DFT results

1. wurtzite AlN (space group P63mc), Li on Al's site next to a vacancy of N, charge +2, spin 1/2, about Cs symmetry, nucleus: N with 3 Al at 1.88 to 1.90 Å and 1 Li at 2.20 Å, with the most spin: PBEsol on HSE06 geometries isotropic part of the nitrogen-14 hyperfine tensor 10.7 MHz, dipolar hyperfine coupling T of ¹⁴N (A∥ = A_iso + 2T) 22.1 MHz, CQ(¹⁴N) 3.47 MHz, net unpaired spin inside the atomic Voronoi polyhedron 0.475 electrons